Computed values

HfZrO4 (space group Pc), C on O's site next to interstitial H, on the O site with 1 Hf + 2 Zr neighbours at a mean 2.11 Å, net spin 0 μB at charge +1 and 1 μB at charge 0 by DD-r²SCAN (remark: one charge is never the lowest (negative U)) → configuration coordinate displacement ΔQ for the +1/0 transition 4.63 amu^½ Å, maximum atomic displacement between charge states +1 and 0 0.68 Å
rutile SnO2 (space group P42/mnm), molybdenum incorporated on the tin sublattice, spin-polarized, total moment 0 μB at charge state +2 and 1 μB at charge state +1 by r2SCAN → configuration coordinate displacement ΔQ for the +2/+1 transition 1.76 amu^½ Å, maximum atomic displacement between charge states +2 and +1 0.09 Å
wurtzite BeO (space group P63mc), fluorine incorporated on the oxygen sublattice, spin-polarized, total moment 0 μB at charge state +1 and 1 μB at charge state 0 by HISS (remark: one charge is never the lowest (negative U)) → configuration coordinate displacement ΔQ for the +1/0 transition 2.74 amu^½ Å, maximum atomic displacement between charge states +1 and 0 0.52 Å
AlN, defect pair of the nitrogen vacancy and calcium incorporated on the aluminum sublattice, spin-polarized, total moment 0 μB at charge state +2 and 1 μB at charge state +1 by r2SCAN → configuration coordinate displacement ΔQ for the +2/+1 transition 2.62 amu^½ Å, maximum atomic displacement between charge states +2 and +1 0.30 Å
4H-SiC, defect pair of an interstitial hydrogen atom and the carbon vacancy, at a cubic (k) C lattice site, total spin moment 0 μB in the +1 charge state and 1 μB in the 0 charge state by DD-r²SCAN → configuration coordinate displacement ΔQ for the +1/0 transition 1.11 amu^½ Å, maximum atomic displacement between charge states +1 and 0 0.10 Å
GaP, iridium incorporated on the gallium sublattice, spin-polarized, total moment 1 μB at charge state +1 and 0 μB at charge state 0 by HISS (remark: the spin is unsure) → configuration coordinate displacement ΔQ for the +1/0 transition 4.06 amu^½ Å, maximum atomic displacement between charge states +1 and 0 0.18 Å
interstitial H near the interface of amorphous La2O3 on amorphous SiO2, 1.8 Å into the amorphous La2O3 from interface 2, bonded to 1 O at charge +1, bonded to 3 La at charge -1 by HSE06 (remark: one site in one model; includes a wider rearrangement of the stack; not converged with the cell's size; this method missed its lab check; includes rebonding) → configuration coordinate displacement ΔQ for the +1/-1 transition 31.2 amu^½ Å
beta-Ga2O3 (space group C2/m), defect pair of the gallium vacancy and nitrogen incorporated on the oxygen sublattice, 4 O around the Ga site (mean 1.84 Å) and 3 Ga around the O site (mean 1.87 Å), M = 2 μ_B for charge 0, 1 μ_B for charge -1 by HISS (remark: one charge is never the lowest (negative U)) → configuration coordinate displacement ΔQ for the 0/-1 transition 4.53 amu^½ Å, maximum atomic displacement between charge states 0 and -1 0.41 Å
quartz (SiO2) (space group P3221), defect pair of an interstitial hydrogen atom and the silicon vacancy, net magnetization 1 μB (q = 0), 0 μB (q = -1), metastable geometry for q = -1 by HSE06 → configuration coordinate displacement ΔQ for the 0/-1 transition 3.82 amu^½ Å, maximum atomic displacement between charge states 0 and -1 0.47 Å
Si, defect pair of substitutional zinc and substitutional sulfur, spin-polarized, total moment 1 μB at charge state +1 and 0 μB at charge state 0 by HSE06 → configuration coordinate displacement ΔQ for the +1/0 transition 1.30 amu^½ Å, maximum atomic displacement between charge states +1 and 0 0.08 Å
bixbyite In2O3 (space group Ia-3), interstitial H next to interstitial O, net spin 0 μB at charge +1 and 1 μB at charge 0, in a metastable form at charge +1 by r2SCAN (remark: one charge is never the lowest (negative U)) → configuration coordinate displacement ΔQ for the +1/0 transition 6.73 amu^½ Å, maximum atomic displacement between charge states +1 and 0 1.07 Å
monoclinic HfO2 (space group P21/c), defect pair of nitrogen incorporated on the oxygen sublattice and nitrogen incorporated on the oxygen sublattice, 4-fold Hf-coordinated O site (mean distance 2.20 Å) and 4-fold Hf-coordinated O site (mean distance 2.20 Å), total magnetic moment 1 μB for q = -1 and 0 μB for q = -2, metastable configuration for q = -2 by HISS (remark: one charge is never the lowest (negative U); the pair isn't bound at some charges) → configuration coordinate displacement ΔQ for the -1/-2 transition 2.94 amu^½ Å, maximum atomic displacement between charge states -1 and -2 0.12 Å
wurtzite GaN (space group P63mc), Be on Ga's site next to a vacancy of Ga, net spin 3 μB at charge -1 and 2 μB at charge -2, in a metastable form at charge -2 by r2SCAN (remark: the spin is unsure) → configuration coordinate displacement ΔQ for the -1/-2 transition 1.32 amu^½ Å, maximum atomic displacement between charge states -1 and -2 0.08 Å
zinc-blende ZnS (space group F-43m), vanadium (V, which isn't a vacancy) on Zn's site, net spin 2 μB at charge +1 and 3 μB at charge 0 by HISS → configuration coordinate displacement ΔQ for the +1/0 transition 2.34 amu^½ Å, maximum atomic displacement between charge states +1 and 0 0.23 Å
monoclinic ZrO2, palladium incorporated on the zirconium sublattice, spin-polarized, total moment 0 μB at charge state 0 and 1 μB at charge state -1 by r2SCAN → configuration coordinate displacement ΔQ for the 0/-1 transition 1.81 amu^½ Å, maximum atomic displacement between charge states 0 and -1 0.22 Å
rutile TiO2 (space group P42/mnm), Ru on Ti's site, net spin 2 μB at charge +2 and 3 μB at charge +1 by r2SCAN (remark: depends on the cell's size) → configuration coordinate displacement ΔQ for the +2/+1 transition 1.53 amu^½ Å, maximum atomic displacement between charge states +2 and +1 0.06 Å
cubic Y2O3 (space group Ia-3), vanadium incorporated on the yttrium sublattice, Y site type: 6 × O at mean 2.28 Å, spin polarization 2 μB at q = 0 and 3 μB at q = -1 by HSE06 → configuration coordinate displacement ΔQ for the 0/-1 transition 1.80 amu^½ Å, maximum atomic displacement between charge states 0 and -1 0.18 Å
tetragonal TiSrO3, strontium vacancy, spin-polarized, total moment 1 μB at charge state -1 and 0 μB at charge state -2 by HISS (remark: one charge is never the lowest (negative U); depends on the cell's size; may include a distortion of the host itself) → configuration coordinate displacement ΔQ for the -1/-2 transition 3.98 amu^½ Å, maximum atomic displacement between charge states -1 and -2 0.25 Å
alpha-Al2O3, nitrogen incorporated on the oxygen sublattice, spin-polarized, total moment 0 μB at charge state +1 and 1 μB at charge state 0 by HSE06 (remark: the spin is unsure) → configuration coordinate displacement ΔQ for the +1/0 transition 3.87 amu^½ Å, maximum atomic displacement between charge states +1 and 0 0.73 Å
interstitial oxygen near the interface between amorphous Al2O3 and the underlying amorphous SiO2, 0.3 Å into the amorphous SiO2 from interface 2, bonded to 1 Al + 1 O + 1 Si at charge 0, bonded to 3 Al at charge -2 by HSE06 (remark: one site in one model; its depth differs with its charge; this method missed its lab check; includes rebonding) → configuration coordinate displacement ΔQ for the 0/-2 transition 17.1 amu^½ Å
Mg_Ga near the a-Al2O3/a-InGaZnO4 interface, within a-InGaZnO4, 0.2 Å beyond interface 2, first shell of 5 O by HSE06 (remark: one site in one model; the glass itself may hold the carrier; involves a charge at which the stack's own anions bond to each other; this method missed its lab check; includes rebonding) → configuration coordinate displacement ΔQ for the +1/-1 transition 11.0 amu^½ Å
beta-Si3N4, defect pair of an interstitial hydrogen atom and titanium incorporated on the silicon sublattice, net magnetization 0 μB (q = +1), 1 μB (q = 0), metastable geometry for q = 0 by DD-r²SCAN → configuration coordinate displacement ΔQ for the +1/0 transition 1.09 amu^½ Å, maximum atomic displacement between charge states +1 and 0 0.11 Å
GaAs, interstitial molybdenum atom, spin-polarized, total moment 2 μB at charge state +2 and 1 μB at charge state +1 by r2SCAN → configuration coordinate displacement ΔQ for the +2/+1 transition 2.59 amu^½ Å, maximum atomic displacement between charge states +2 and +1 0.11 Å
2H-MoS2 (space group P63/mmc), rhenium incorporated on the molybdenum sublattice, spin-polarized, total moment 0 μB at charge state +1 and 1 μB at charge state 0 by DD-r²SCAN → configuration coordinate displacement ΔQ for the +1/0 transition 2.26 amu^½ Å, maximum atomic displacement between charge states +1 and 0 0.13 Å
InP, titanium incorporated on the indium sublattice, spin-polarized, total moment 0 μB at charge state +1 and 1 μB at charge state 0 by HISS → configuration coordinate displacement ΔQ for the +1/0 transition 1.61 amu^½ Å, maximum atomic displacement between charge states +1 and 0 0.08 Å
Ge, defect pair of an interstitial fluorine atom and substitutional sulfur, spin-polarized, total moment 1 μB at charge state 0 and 0 μB at charge state -1 by HSE06 (remark: one charge is never the lowest (negative U); it has rearranged away from the named sites) → configuration coordinate displacement ΔQ for the 0/-1 transition 7.00 amu^½ Å, maximum atomic displacement between charge states 0 and -1 0.85 Å
N_O near the a-HfO2/a-In3GaZn2O8 interface, mixed Hf/In/Zn coordination (2/1/1), 0.5 Å inside a-HfO2 from interface 1 by HSE06 (remark: one site in one model; a metastable level; includes a wider rearrangement of the stack; this method missed its lab check; includes rebonding) → configuration coordinate displacement ΔQ for the +1/0 transition 12.0 amu^½ Å
MgO, magnesium vacancy, spin-polarized, total moment 4 μB at charge state +2 and 3 μB at charge state +1 by DD-r²SCAN (remark: the spin is unsure) → configuration coordinate displacement ΔQ for the +2/+1 transition 1.61 amu^½ Å, maximum atomic displacement between charge states +2 and +1 0.15 Å
interstitial O near the interface of amorphous HfO2 on amorphous In2O3, 1.7 Å into the amorphous HfO2 from interface 2, bonded to 2 In + 1 O at charge +2, bonded to 2 Hf + 1 In at charge -2 by HSE06 (remark: one site in one model; a metastable level; not converged with the cell's size; its depth differs with its charge; this method missed its lab check; includes rebonding) → configuration coordinate displacement ΔQ for the +1/0 transition 23.0 amu^½ Å
BN (space group F-43m), Zn on B's site, net spin 2 μB at charge +1 and 1 μB at charge 0 by r2SCAN (remark: one charge would lose its carrier to a band; depends on the cell's size) → configuration coordinate displacement ΔQ for the +1/0 transition 0.33 amu^½ Å, maximum atomic displacement between charge states +1 and 0 0.03 Å
interstitial H near the interface of orthorhombic Hf0.5Zr0.5O2(100) on amorphous Al2O3, 0.1 Å into the amorphous Al2O3 from interface 1, bonded to 1 O at charge +1, bonded to 2 Al at charge -1 by HSE06 (remark: one site in one model; its depth differs with its charge; this method missed its lab check; includes rebonding) → configuration coordinate displacement ΔQ for the +1/-1 transition 7.9 amu^½ Å
rhombohedral AlLaO3 (space group R-3c), calcium incorporated on the lanthanum sublattice, spin-polarized, total moment 1 μB at charge state 0 and 0 μB at charge state -1 by HSE06 → configuration coordinate displacement ΔQ for the 0/-1 transition 3.56 amu^½ Å, maximum atomic displacement between charge states 0 and -1 0.23 Å